A neutral In-on-Sc antisite in Sc3Pd2In3 [P-62m] (24-atom cell) was studied in DFT (PBEsol), where its N(E) within ~0.4 eV of EF equals 0.563 states/eV per atom.